DFT results

In experiments on unstrained AuHf2 (C11b, I4/mmm), a = 3.231, c = 11.606 Å. At the GGA-PBE level, AuHf2 (space group I4/mmm) (+3% biaxial strain parallel to (001)) shows an a-axis length of 3.344 Å, a unit cell dimension c of 11.24 Å, a calculated density of 14.64 g/cm³, an average nearest-neighbor distance ⟨d_NN⟩ of 2.984 Å, a shortest Au–X distance (X in the first shell) of 2.984 Å and a longest center-to-vertex distance in the Au coordination polyhedron of 3.344 Å.

According to GGA-PBE, Sn5Ge3Si2 (space group Cm) (-0.5% biaxial strain in the (001) plane) has an a-axis length of 14.32 Å, a b of 4.336 Å, a unit cell dimension c of 10.64 Å, a calculated density of 4.988 g/cm³, an average nearest-neighbor distance ⟨d_NN⟩ of 2.589 Å and a shortest Sn–X distance (X in the first shell) of 2.627 Å.